Calculated properties

1. Hg$_{2}$Zn$_{6}$S$_{6}$TeSe in Pm, no. 6: HSE (remark: doubtful: it includes the strain energy of another functional's geometry) formation energy referenced to the R3m phases of HgZn$_{3}$S$_{3}$Te and HgZn$_{3}$S$_{3}$Se 1.571 meV per atom